First-principles data

Formula	Space group	System	Functional	Remark	Result
the gas-phase protolysis Rh(CH3O)2F4 + CH3OH → Rh(CH3O)3F3 + HF	-	-	transition-state theory with Eckart tunneling on PW6B95-D3(BJ)//ωB97X-D3(BJ)	the same calculation in ωB97M-V missed its lab check on rates	log10 of the rate constant in cm³ molecule⁻¹ s⁻¹ (100 °C, high-pressure limit) -18.1; log10 of the rate constant in cm³ molecule⁻¹ s⁻¹ (200 °C, high-pressure limit) -17.2; log10 of the rate constant in cm³ molecule⁻¹ s⁻¹ (300 °C, high-pressure limit) -16.5; log10 of the rate constant in cm³ molecule⁻¹ s⁻¹ (400 °C, high-pressure limit) -16.1
α-Ga2O3 (R-3c) with Sb on 1.56% of the Ga sites (6.5×10²⁰ cm⁻³)	-	periodic array of neutral dopants, at the undoped r2SCAN lattice, no spin-orbit coupling	DFT (r2SCAN)	not checked against measurements; the conduction band edge is ill-defined	shift on doping of the lowest level into which the conduction band edge splits -1.088 eV; spectral weight of the lowest level into which the conduction band edge splits 23 %; shift on doping of the second-lowest level into which the conduction band edge splits 0.236 eV; spectral weight of the second-lowest level into which the conduction band edge splits 77 %
bare Ge(100), with buckled dimers (p(2×2))	-	band of the antisymmetric C-H stretch of CH3 bonded to N (the lower in wavenumber of 2 such; 2 modes per cell) at the reacting site after the step Hf(NMe2)4 → Hf(NMe2)3* + NMe2*, 1.3 nm² cell	r2SCAN+rVV10	the product may have lower forms	mean length of the stretching bonds 1.100 Å; Cartesian force constant between the bond's two atoms (along the bond) 27.9 eV/Å²
non-crystalline In–Ga–Zn oxide with [In]:[Ga]:[Zn] = 1:4:1	-	O atom (of a hydroxyl; neighbours Ga at 1.98 Å (which has 5 O), In at 2.29 Å (6 O); H at 0.966 Å; 0.97 Å from the defect) at interstitial H (charge -1; as a hydroxyl; nearest metals Ga at 2.4 Å, Ga at 2.4 Å, Ga at 2.5 Å, In at 2.6 Å and Ga at 2.8 Å)	r2SCAN ΔSCF	a learned potential made the glass; metals trap two of the electrons, and in HSE06 such forms are almost never as stable as charge +1; includes a lasting rearrangement of the glass; without the cell's charged background, about 0.2 eV higher per unit of positive charge	core-level O 1s binding-energy shift (relative to its element's mean in the defect-free film) 0.74 eV
AlOs	Pm3̄m	potassium diffusing by the vacancy mechanism, on Os's site, paired with a vacancy of Os	DFT (r2SCAN)	not checked against measurements; an upper bound; activation energies built on it missed their lab check	migration barrier (in all three dimensions) 3.22 eV; top of the highest hop in which the guest moves (above the lowest guest-vacancy pair) 0.34 eV
V_O in a-In-Ga-Zn-O (In:Ga:Zn = 3:2:1)	-	174-atom sample no. 6, Fermi level at the conduction band minimum, against ½O2	HSE06 (relaxed in HSE06)	a learned potential made the glass; not checked against measurements	formation energy at the most stable site (charge +2) 1.73 eV
hydroxylated m-ZrO₂(1̄11) at a bridging OH coverage of 4.5 nm⁻²	-	Cl atom (bonded to Si, and to Zr of the surface; one of 2 alike) of intact adsorbed SiHCl3, coverage 0.75 per nm²	HSE06 ΔSCF on r2SCAN+rVV10 geometries	its lab check passed, but had no case like this; at best metastable, as a reacted form is lower; a bond of the surface opens	core-level Cl 2p3/2 binding energy (from the vacuum level of the adsorbate-free surface, calibrated to one measured line) 203.26 eV
amorphous gallium-zinc oxide (2:1 Ga:Zn)	-	O atom (neighbours Ga at 1.84 Å (which has 4 O), Ga at 1.94 Å (5 O), Zn at 2.03 Å (5 O), Zn at 2.15 Å (5 O)), defect-free, quenched sample 2, 1 eV broadening, energy scale calibrated to ZnO's measured peak	r2SCAN with a full core hole	such values missed their lab check; a learned potential made the glass	onset of the O K-edge absorption (where the cross-section reaches 0.25 Mb) 532.79 eV; centroid of the O K-edge absorption (over 528 to 548 eV) 539.07 eV; peak energy of the O K-edge absorption (1st of 3 peaks) 534.9 eV; peak energy of the O K-edge absorption (2nd of 3 peaks) 537.5 eV; peak energy of the O K-edge absorption (3rd of 3 peaks) 541.4 eV
clean GaAs(110)	-	reaction Si2H6(g) → SiH3* + SiH3* (dissociative adsorption; SiH3 goes to the Ga atom and SiH3 to the As atom) at two top atoms that face each other across a trough (bare Ga and bare As), 1.35 nm² cell	r2SCAN+rVV10	-	Si-Ga distance at the transition state (a bond that the reaction forms) 2.67 Å; Si-As distance at the transition state (a bond that the reaction forms) 2.38 Å; Si-Si distance at the transition state (a bond that the reaction breaks) 2.77 Å; lower bound on the transition state's imaginary frequency 145 cm-1
decomposition of adsorbed Ta(CH₃O)₄(NH₃) to adsorbed Ta(CH₃O)₄(NH₂) and adsorbed H on the nitrogen-terminated (101̄1) face of ε-TaN	-	-	rev-vdW-DF2	this method missed its lab check	activation barrier from the adsorbed reactant 0.98 eV
HfO₂(1̄11) (monoclinic, clean surface)	-	surface Hf atom (bonded to 6 O, and to O of the adsorbate; 0.8 Å below the adsorbate-free surface's top heavy atom) beside adsorbed atomic O, coverage 0.76 per nm²	r2SCAN ΔSCF on r2SCAN+rVV10 geometries	its lab check passed, but had no case like this; its calibration, in a metal, may not carry over; less sure for a transition metal in a compound	core-level Hf 4f7/2 binding energy (from the vacuum level of the adsorbate-free surface, calibrated to one measured line) 21.48 eV
alpha-quartz germania	-	yttrium dopant on a germanium site next to a silicon dopant on a germanium site, charge -1, atom: Si with 4 O at 1.58 to 1.65 Å, part of the defect	HSE06 ΔSCF on r2SCAN geometries	such values missed their lab check; the frozen core may make Si's shifts 10 to 20% too large	core-level Si 2p binding-energy shift (relative to Si on Ge's site at charge 0) -1.21 eV
third transition state in the aqueous cleavage of the Si-H bond of SiH2(CH3)-H (a cluster model of hydrogen-rich SiC or SiCO) by OH⁻	-	3 further explicit waters, etchant at 1 mol/L, associative path; at this point: H transfer	B3LYP-D4/C-PCM	-	Si-H distance (bond to the leaving group) 3.363 Å; magnitude of the imaginary frequency 1108 cm-1
6-atom nickel cluster on the (111) surface of iridium	-	lowest heaped or upright form	r2SCAN+rVV10	-	shortest Ni-Ni distance within the cluster 2.23 Å; shortest distance to a surface Ir atom 2.43 Å; net Bader charge on the cluster 1.03 e; net Hirshfeld spin moment on the cluster 5.8 μB; adhesion energy against the free cluster frozen in this shape (positive if bound) 12.84 eV
non-crystalline In–Ga–Zn oxide with [In]:[Ga]:[Zn] = 4:1:1	-	In atom (bonded to 6 O; 3.83 Å from the defect) at an O vacancy holding one H (charge -1; as H on metal; the missing O was bonded to 2 In, 1 Ga and 1 Zn; nearest metals Zn at 2.0 Å, In at 2.2 Å, In at 2.3 Å, Ga at 2.5 Å and Ga at 3.3 Å)	HSE06 on r2SCAN geometries	such values missed their lab check, which had only other elements; a learned potential made the glass; it may ionize in a larger cell; metals trap two of the electrons, and in HSE06 such forms are almost never as stable as charge +1	quadrupole coupling C_Q of ¹¹⁵In 179 MHz
amorphous indium-zinc oxide (1:5 In:Zn)	-	O atom (bonded to 1 In and 2 Zn; 3.22 Å from the defect) at an O vacancy (charge 0; the missing O was bonded to 1 In and 3 Zn; nearest metals Zn at 1.3 Å, Zn at 1.5 Å, Zn at 2.1 Å, In at 2.6 Å and In at 3.4 Å)	HSE06 on r2SCAN geometries	such values missed their lab check; a learned potential made the glass; includes a lasting rearrangement of the glass; the sign means little, as η is near 1	quadrupole coupling C_Q of ¹⁷O -3.24 MHz